First-principles data

4H-SiC in P6₃mc, #186, Cᵢ–Oᵢ pair, 4H polytype, charge -2, C1 symmetry, local vibrational mode: the 4th highest of 4 found about its light atoms, in a phonon gap; r²SCAN; squared amplitude of the mode's normalized mass-weighted eigenvector on one C atom 1.47 Å from the defect's C 0.18; kinetic energy fraction of the mode localized on a Si neighbor at 1.87 Å from the defect O 0.16; kinetic energy fraction of the mode localized on a Si neighbor at 1.87 Å from the defect C 0.11; kinetic energy fraction of the mode localized on a C atom near the defect 0.10; mode kinetic energy fraction on the defect C 0.08; mode kinetic energy fraction on the defect O 0.04
beta-Ga₂O₃, point defect Zn_Ga, gallium site having 4 oxygen neighbours, mean distance 1.84 Å, excess of spin-up over spin-down worth 2 μB at charge +1 and 1 μB at charge 0, charge 0 relaxed to a metastable form; HSE; configuration-coordinate difference ΔQ between the q = +1 and q = 0 equilibrium geometries 2.42 amu^½ Å; maximum atomic displacement between charge states +1 and 0 0.25 Å
In-Ga-Zn oxide (amorphous, 3:2:1 metal atomic ratio), O atom (bonded to 3 In and 1 Zn; 3.88 Å from the defect) at an O vacancy holding one H (charge +1; as H on metal; the missing O was bonded to 2 In and 1 Ga; nearest metals Ga at 1.8 Å, In at 2.2 Å, In at 2.3 Å, In at 3.6 Å and Ga at 3.7 Å); LAK on r²SCAN geometries (remark: such values missed their lab check; a learned potential made the glass); oxygen-17 quadrupolar coupling C_Q 3.48 MHz
gas-phase dissociative electron attachment e⁻ + Pd(MeCp)(allyl) → Pd(allyl) + MeCp⁻; PBE0-D3(BJ)//ωB97X-D3(BJ) (remark: not checked against measurements); thermodynamic threshold energy at 0 K 1.49 eV